DFT results

1. amorphous indium-zinc oxide (5:1 In:Zn), O atom (of a hydroxyl; neighbours In at 2.26 Å (which has 6 O), In at 2.30 Å (5 O), In at 2.33 Å (6 O); H at 1.007 Å; 1.01 Å from the defect) at interstitial H (charge +1; as a hydroxyl; nearest metals In at 2.6 Å, In at 2.7 Å, In at 2.8 Å, In at 2.9 Å and In at 3.0 Å): HSE06 ΔSCF on r2SCAN geometries (remark: a learned potential made the glass; without the cell's charged background, about 0.2 eV higher per unit of positive charge) O 1s core-level binding energy shift relative to the O average in the defect-free film 1.25 eV
2. clean C54 TiSi2(001) surface, O atom (bonded to C and Ti; one of 2 alike) of intact adsorbed Ti(OiPr)4, coverage 0.64 per nm²: PBEsol ΔSCF on r2SCAN+rVV10 geometries (remark: not checked against measurements; the thin slab distorts; the surface is metastable, as it has a lower form) core-level O 1s binding-energy shift (relative to O bonded to C and Ti in gaseous Ti(OiPr)4, after adding the adsorbate-free surface's work function) -1.64 eV
3. A-lanthana, Ti replacing La, charge -1, atom: O with 3 La at 2.26 to 2.36 Å, 3.3 Å from the defect: PBEsol ΔSCF on r2SCAN geometries (remark: such values missed their lab check; the ground state's spin is unsure) O 1s XPS chemical shift vs. the equivalent site in the defect-free crystal -0.56 eV, O 1s BE shift referenced to the mean over O sites in the pristine host -0.44 eV
4. 4H-SiC(1-100) with an overlayer of SiO2, O atom (bonded to 1 C at 1.46 Å and 1 Si at 1.66 Å with an angle of 108°; 6.2 Å from the defect's centre; 1.0 Å into the amorphous SiO2 from the interface) at interstitial H (charge +1; 1.3 Å into the amorphous SiO2 from the interface) in a stack: PBEsol ΔSCF on HSE06 geometries (remark: atoms' shifts narrowly missed their lab check; one small model of the interface) ΔBE(O 1s) vs. the interior mean of defect-free amorphous SiO2 -0.28 eV, O 1s core-level shift in the initial-state approximation, relative to the average for atoms inside the amorphous SiO2 in the absence of the defect 0.69 eV, final-state contribution to the O 1s core-level shift relative to the mean line inside defect-free amorphous SiO2 -0.97 eV
5. a-In–Ga–Zn–O with cation ratio In:Ga:Zn = 1:3:2, hydroxyl's O at interstitial H (charge -1; with two electrons trapped on metals): LAK ΔSCF on r2SCAN geometries (remark: a learned potential made the glass; without the cell's charged background, about 0.2 eV higher per unit of positive charge; some sites may ionize in a larger cell; some sites include a lasting rearrangement of the glass; most sites are probably less stable than at charge +1) O 1s core-level shift (CLS) averaged over 33 sites and referenced to the mean O binding energy in the defect-free film 0.99 eV, lowest of 33 site-resolved oxygen 1s binding-energy shifts, with the oxygen mean in the defect-free film taken as zero -0.10 eV, O 1s BE shift vs. the defect-free film's O mean (highest of 33 sites) 2.01 eV, O 1s core-level binding energy shift relative to the O average in the defect-free film, averaged over the 8 sites bonded to 1 Ga and 1 Zn 1.13 eV, average O 1s binding energy shift of the 7 O atoms coordinated by 1 In, 1 Ga and 1 Zn, with respect to the O average in the defect-free film 0.88 eV, O 1s core-level binding energy shift relative to the O average in the defect-free film, averaged over the 4 sites bonded to 1 In and 1 Zn 0.52 eV
6. Al2O3-covered Si(001), O atom (bonded to 2 Al at 1.70 to 1.71 Å with an angle of 137°; 6.1 Å from the defect's centre; 3.6 Å into the amorphous Al2O3 from the other interface) at an O vacancy (charge 0; 6.7 Å into the amorphous Al2O3 from the interface) in a stack: r2SCAN ΔSCF on HSE06 geometries (remark: atoms' shifts narrowly missed their lab check; one small model of the interface; includes a wider rearrangement of the stack) change in the same atom's O 1s binding energy on introducing the defect -0.13 eV
7. monoclinic hafnia, defect pair of S replacing O and interstitial H, charge +3, on the O site with 3 Hf at 2.04 to 2.14 Å, atom: O with 1 H at 0.98 Å, 3 Hf at 2.23 to 2.29 Å, 1 O at 2.55 Å and 1 S at 2.61 Å, 1.0 Å from the defect: r2SCAN ΔSCF (remark: such values missed their lab check) O 1s XPS chemical shift vs. the equivalent site in the defect-free crystal 2.50 eV, O 1s BE shift referenced to the mean over O sites in the pristine host 2.26 eV, initial-state component of the oxygen 1s XPS chemical shift, referenced to the same crystallographic site in the defect-free host 1.96 eV, final-state contribution to the O 1s core-level shift relative to the same site in the perfect crystal 0.54 eV
8. a-In–Ga–Zn–O with cation ratio In:Ga:Zn = 3:1:1, random atom, defect-free: LAK ΔSCF on r2SCAN geometries (remark: not checked against measurements; a learned potential made the glass) O 1s core-level shift (CLS) averaged over 64 sites and referenced to the mean O binding energy in the defect-free film -0.01 eV, lowest of 64 site-resolved oxygen 1s binding-energy shifts, with the oxygen mean in the defect-free film taken as zero -0.73 eV, O 1s BE shift vs. the defect-free film's O mean (highest of 64 sites) 0.95 eV, 1σ spread of the O 1s core-level binding-energy shift over 64 sites 0.39 eV, O 1s core-level binding energy shift relative to the O average in the defect-free film, averaged over the 15 sites bonded to 2 In and 1 Ga 0.01 eV, average O 1s binding energy shift of the 7 O atoms coordinated by 2 In, 1 Ga and 1 Zn, with respect to the O average in the defect-free film 0.19 eV
9. amorphous indium-gallium oxide (2:1 In:Ga), O atom (of a hydroxyl; neighbours Ga at 1.98 Å (which has 5 O), In at 2.11 Å (6 O), In at 2.22 Å (6 O); H at 1.004 and 2.26 Å; 1.0 Å from the defect) at two interstitial H from a split H2 (charge 0; as one H on metal and a hydroxyl; the metals nearest to either H are In at 1.7 Å, Ga at 2.5 Å, In at 2.7 Å, In at 2.8 Å and In at 3.0 Å): r2SCAN ΔSCF (remark: a learned potential made the glass) O 1s core-level binding energy shift relative to the O average in the defect-free film 1.83 eV
10. sandwich of non-crystalline ZrO2 between TiN(001) slabs (oxygen content raised by 5.2 atoms per nm²), O atom (bonded to 3 Zr at 2.07 to 2.23 Å; 0.6 Å from the defect's centre; 4.5 Å into the amorphous ZrO2 from the electrode's outer plane) at an O vacancy (3.9 Å into the amorphous ZrO2 from the electrode's outer plane) in a stack: PBEsol ΔSCF on r2SCAN geometries (remark: atoms' shifts narrowly missed their lab check; one small model of the interface; includes a wider rearrangement of the stack; atoms move off their sites; the defect has rebonded away from its first site) change in the same atom's O 1s binding energy on introducing the defect 0.28 eV, contribution of initial-state effects to the oxygen 1s XPS shift compared with the same atom without the defect 0.29 eV, core-hole screening contribution to the O 1s shift with respect to the same atom in the absence of the defect -0.01 eV
11. HfO2/SiO2 on Si0.75Ge0.25(001) strained to Si, O atom (bonded to 1 Si at 1.60 Å and 1 Hf at 1.93 Å with an angle of 130°; 2.8 Å from the defect's centre; 2.4 Å into the amorphous SiO2 from the SiO2/HfO2 interface nearest the channel's lower face) at interstitial H (charge -1; 2.0 Å into the amorphous SiO2 from the Si0.75Ge0.25/SiO2 interface at the channel's lower face) in a stack: r2SCAN ΔSCF on HSE06 geometries (remark: atoms' shifts narrowly missed their lab check; one small model of the interface; the alloy is an ordered stand-in; atoms move off their sites) change in the same atom's O 1s binding energy on introducing the defect -0.41 eV
12. amorphous gallium-zinc oxide (2:1 Ga:Zn), O atom (neighbours Ga at 1.80 Å (which has 4 O), Ga at 1.85 Å (3 O), Zn at 1.92 Å (4 O); 2.8 Å from the defect) at an O vacancy holding one H (charge -1; as H on metal; the missing O was bonded to 3 Ga; nearest metals Ga at 1.6 Å, Ga at 1.7 Å, Ga at 2.2 Å, Zn at 3.3 Å and Ga at 3.5 Å): HSE06 ΔSCF on r2SCAN geometries (remark: not checked against measurements; a learned potential made the glass; metals trap two of the electrons; without the cell's charged background, about 0.2 eV higher per unit of positive charge) O 1s core-level binding energy shift relative to the O average in the defect-free film -0.51 eV